Computed values

formula  case  theory  remark  initial-state Zn 1s binding-energy shift (relative to its element's mean in the defect-free film) [eV]  initial-state Zn 1s binding-energy shift (relative to the same atom without the defect) [eV]
amorphous InGaZnO4 (cooled at 3 K/ps)  Zn atom (bonded to 4 O; 1.87 Å from the defect) at an O vacancy (charge +2; the missing O was bonded to 2 Ga and 1 Zn; nearest metals Ga at 1.9 Å, Zn at 1.9 Å, Ga at 2.0 Å, Zn at 3.2 Å and Zn at 3.3 Å)  r2SCAN  not checked against measurements; a learned potential made the glass; without the cell's charged background, about 0.2 eV higher per unit of positive charge; with the core hole its sign may differ  -0.18  -0.34